DFT results

With rev-vdW-DF2 on r2SCAN+rVV10 geometries, we obtain for one V atom on free-standing graphene with a divacancy rebuilt as three pentagons and three heptagons (remark: not checked against measurements; assumes that the spin changes freely) a through-sheet diffusion barrier from where the atom lands of 2.65 eV.
Calculations on the band of the antisymmetric N-H stretch of NH2 bonded to Si (one mode per cell) at the reacting site after the step NH3(g) → NH2* + H* (at two bonded surface atoms (bare Si and bare Si)) on Si(110) with adsorbed H covering the rest of the surface (cell area 1.3 nm²) with r2SCAN+rVV10 (remark: the product may have lower forms) yield a harmonic vibrational frequency of 3592 cm⁻¹, an anharmonic frequency (Morse estimate) of 3432 cm⁻¹ and a harmonic frequency with H replaced by D of 2648 cm⁻¹.
Calculations on antipolar orthorhombic (Pbca) Hf0.5Zr0.5O2 with Mn on 6.25% of the cation sites and compensating vacancies on 3.12% of the O sites (stress-free, one quasi-random Hf15Zr15Mn2O62 cell) with DFT (r2SCAN) (remark: not checked against measurements) yield an energy relative to the polar orthorhombic Pca2_1 phase of -11.8 meV per formula unit.
With r2SCAN+rVV10//rev-vdW-DF2, we obtain for the reaction Si(CH3)3(N(C(CH3)(NCH3))(CH3))* → Me-amd* + Si(CH3)3* on Ru(0001) (Me-amd: N,N'-dimethylacetamidinate) (remark: not checked against measurements) a reaction energy relative to isolated adsorbed species, without coadsorbate interactions of -1.03 eV.
Calculations on the PH2⁺ + OH + 2e⁻ channel in electron ionization of gas-phase PH2(OH) with PBE0-D3(BJ)//ωB97X-D3(BJ) (remark: not checked against measurements) yield a thermochemical threshold at 0 K of 13.64 eV.
Calculations on a neutral He atom interacting with a neutral W atom in vacuum (lowest-energy electronic solution found) with scalar-relativistic r2SCAN yield a HOMO energy at 0.8 Å of -4.89 eV, a HOMO energy at 0.9 Å of -4.67 eV, a HOMO energy at 1 Å of -4.46 eV, a HOMO energy at 1.1 Å of -4.33 eV, a HOMO energy at 1.2 Å of -4.23 eV and a HOMO energy at 1.3 Å of -4.17 eV.
With r2SCAN with semicore states, we obtain for an O atom (bonded to 1 In, 1 Ga and 2 Zn at 1.84 to 2.23 Å) in low-density amorphous structure of InGaZnO4 at 5.53 grams per cubic centimetre (quenched sample no. 2, free of defects) (remark: such values missed their lab check; a learned potential made the glass) a ¹⁷O quadrupole coupling constant (C_Q) of 1.94 MHz.
With rev-vdW-DF2//r2SCAN+rVV10, we obtain for Ga(NEt2)3 adsorbed on α-cristobalite SiO2(101) with 4.9 single silanols per nm² (coverage 0.61 per nm², reacted: GaC12H31N3 (with H from the surface, on O)) (remark: the same calculation in r2SCAN+rVV10 missed its lab check; counts from the monomer, though the vapour can be largely dimers; other products may be lower) a reaction energy for chemisorption from the gas, with reaction at the surface (negative = exothermic) of -2.45 eV.
Calculations on W_i in baddeleyite-type HfO2 (charge +3, spin 1/2, about C1 symmetry, nucleus: O with 1 W at 2.05 Å and 4 Hf at 2.13 to 2.51 Å, 2.05 Å from the atom with the most spin) with r2SCAN on HSE06 geometries yield an oxygen-17 quadrupole coupling constant (QCC) of -2.99 MHz and an integrated spin magnetization in the atom's Voronoi volume of 0.040 electrons.
With r2SCAN+rVV10, we obtain for HfI4 over Ir(111) partly covered by a (2×2) O adlayer of one-quarter monolayer in fcc threefold hollows (coverage 0.98 per nm², reacted: split into HfI3 (on Ir and O) and I (on Ir), 1 Hf-I bond opened) (remark: not checked against measurements; other products may be lower) a reaction energy for chemisorption from the gas, with reaction at the surface (negative = exothermic) of -5.13 eV.
Calculations on an O atom (bonded to 2 In, 1 Ga and 1 Zn; to 2 In and 1 Zn without the defect; 3.42 Å from the defect) at interstitial H (charge -1; as a hydroxyl; nearest metals Zn at 2.5 Å, Ga at 2.5 Å, Zn at 2.5 Å, In at 2.6 Å and In at 2.8 Å) in amorphous In-Ga-Zn oxide (In:Ga:Zn = 3:1:1) with HSE06 on r2SCAN geometries (remark: such values missed their lab check; a learned potential made the glass; it may ionize in a larger cell; metals trap two of the electrons, and in HSE06 such forms are almost never as stable as charge +1; includes a lasting rearrangement of the glass) yield a ¹⁷O quadrupole coupling constant (C_Q) of 3.22 MHz.
With r2SCAN+rVV10, we obtain for a bilayer of WSSe (Se-W-S from the bottom) on MoSe2 in AbA BaB stacking (sites lettered from the bottom, anions in capitals, strained to a common lattice) (remark: not checked against measurements) an Ev(Γ) vs. top-surface vacuum level of -5.848 eV, a fraction of the VBM state localized on layer 1 from the bottom of 16 %, a fraction of the VBM state localized on layer 2 from the bottom of 84 %, a CBM energy at 0.55 of the distance from Γ to K, referenced to the top-surface vacuum level of -4.566 eV, a CBM weight on layer 1 from the bottom of 83 % and a CBM weight on layer 2 from the bottom of 17 %.
With PBE0-D3(BJ)//ωB97X-D3(BJ), we obtain for the gas-phase dissociative ionization e⁻ + RuCp(allyl)(CO) → RuCp(allyl)⁺ + CO + 2 e⁻ (remark: not checked against measurements) a thermochemical threshold at 0 K of 8.87 eV.
Calculations on a neutral Mn atom interacting with a neutral Lu atom in vacuum (pair energy minus the sum of the isolated-atom energies, lowest state found) with scalar-relativistic r2SCAN (remark: not checked against measurements) yield an E_int at R = 0.7 Å of 638.8 eV, an E_int at R = 0.8 Å of 354.4 eV, an E_int at R = 0.9 Å of 201.1 eV, an E_int at R = 1 Å of 117.3 eV, an E_int at R = 1.1 Å of 69.61 eV and an E_int at R = 1.2 Å of 41.46 eV.
With r2SCAN ΔSCF on r2SCAN+rVV10 geometries, we obtain for a C atom (bonded to 3 H and C; one of 3 alike) of intact adsorbed (2,4-dimethylpentadienyl)(ethylcyclopentadienyl)ruthenium on bare Mo(110) (coverage 0.89 per nm²) (remark: not checked against measurements; partly dissociated, with a bond stretched by over 18%) an initial-state part of the C 1s shift (relative to C bonded to 3 H and C in gaseous Ru(EtCp)(dmpd), 1.52 Å from its heavy neighbour, after adding the adsorbate-free surface's work function) of 1.47 eV.
Calculations on Lu7Te [Cmcm] (r2SCAN structure, axes a < b < c) with r2SCAN + Boltzmann transport with a constant relaxation time (remark: this method missed its lab check on Hall coefficients for a constant mean free path; a lower, magnetic state may exist; so anisotropic that a polycrystal's value can lie far from the mean) yield an ordinary Hall coefficient for B ∥ a and ωcτ ≪ 1 at 295 K (RH < 0 for electrons) of -23.9 ×10⁻¹⁰ m³/C, an ordinary Hall effect (OHE) coefficient in a weak b-axis magnetic field at 295 K (negative for electrons) of -0.276 ×10⁻¹⁰ m³/C, a low-field ordinary Hall coeff. (295 K, B ∥ c, n-type negative) of -5.22 ×10⁻¹⁰ m³/C and an orientation-averaged normal Hall coefficient at 295 K (low field, negative for n-type conduction) of -9.78 ×10⁻¹⁰ m³/C.
Calculations on a Cl atom (bonded to Ti; one of 4 alike) of intact adsorbed TiCl4 on amorphous Al2O3 with 7.2 OH per nm² (coverage 0.90 per nm²) with r2SCAN ΔSCF on r2SCAN+rVV10 geometries (remark: not checked against measurements; one small patch, and a learned potential made the glass; the surface is metastable, as it has a lower form) yield a ΔBE(Cl 2p3/2) vs. Cl bonded to Ti in TiCl4(g) of -2.41 eV, a Cl 2p3/2 XPS shift due to initial-state effects, relative to Ti-bound Cl in TiCl4 vapor of -1.46 eV and a final-state term of ΔBE(Cl 2p3/2) vs. gas-phase TiCl4 (reference Cl bonded to Ti) of -0.95 eV.
Calculations on Pd on Cu's site in CuAl2 [I4/mcm] with LAK + defect scattering theory (remark: not checked against measurements) yield an orientationally averaged specific residual resistivity (dilute limit) of 1.31 μΩ cm per at.%.
Calculations on Si_N in wurtzite GaN [P63mc] (N↑ − N↓ equivalent to 1 μB at q = 0 and 0 μB at q = -1) with HISS (remark: such values missed their lab check) yield a reorganisation energy λ for q = 0, starting at the q = -1 equilibrium geometry of 0.58 eV, a Huang–Rhys factor S for relaxation in charge state 0 from the geometry of charge state -1 of 12, a ħω_eff, charge state q = 0, along the 0/-1 configuration coordinate of 40 meV, a reorganisation energy λ for q = -1, starting at the q = 0 equilibrium geometry of 0.63 eV, a Huang–Rhys factor S for relaxation in charge state -1 from the geometry of charge state 0 of 13 and a ħω_eff, charge state q = -1, along the 0/-1 configuration coordinate of 44 meV.
With r2SCAN+rVV10, we obtain for Ta(NMe2)5 adsorbed on β-Si3N4(0001) with 6.0 NH2 and 6.0 NH per nm² (coverage 0.67 per nm², intact) (remark: not checked against measurements) an E_slab+ads − E_slab − E_ads,free of -0.73 eV.
With DFT (r2SCAN), we obtain for the prismatic SF lying in the (11-20) plane of CdSe [P63mc] (displacement vector 1/2[1-101]) (remark: not checked against measurements) a planar fault energy of 223 mJ/m².
Calculations on HfCp(NMe2)3 adsorbed on Si0.5Ge0.5(100)-(2×1), with one Cl on each dimer atom (undissociated, 0.82 molecules/nm²) with r2SCAN+rVV10 (remark: the gap nearly closes, so it's sensitive to the cell and method; one random arrangement of the alloy) yield a closest-contact distance between adsorbate Hf and surface Cl atoms not bonded to each other of 4.13 angstrom, a largest Hf-C bond length change upon adsorption of -0.026 angstrom and a largest Hf-N bond length change upon adsorption of 0.011 angstrom.
Calculations on H_i-H_i in molybdenite (MoS2) [P63/mmc] (2H polytype, at the measured lattice, charge 0, Ci symmetry, atom: the other of the defect's two H, with 1 H as neighbours) with DFT (r2SCAN) yield an Einstein frequency along the stiffest axis (all other atoms fixed) of 2933 cm⁻¹, an Einstein-oscillator wavenumber ν̃_E for one atom vibrating along its second-stiffest axis in an otherwise rigid lattice of 583 cm⁻¹ and an Einstein-oscillator wavenumber ν̃_E for one atom vibrating along its axis of smallest force constant in an otherwise rigid lattice of 443 cm⁻¹.
Calculations on L12 Ir3Sc [Pm-3m] with PBEsol + Boltzmann transport with electron-phonon scattering (remark: the same calculation in r2SCAN missed its lab check) yield a phonon contribution to the electrical resistivity at 295 K of 18.5 micro-ohm cm and an electron mean free path at 295 K, ρλ/ρph of 3.25 nm.